Computed values

| crystal | symmetry | case | method | maximum long-time d-shell magnetic moment in the paramagnetic phase [Bohr magnetons] | instantaneous d-shell moment (maximum over sites) [Bohr magnetons] | ratio of the quasiparticle effective mass to the band mass |
|---|---|---|---|---|---|---|
| Ni₈Sb | I4/mmm, tetragonal | (0 0 1) facet, 7.2 Å film | PBEsol+DMFT | 0.462 | 1.027 | 2.601 |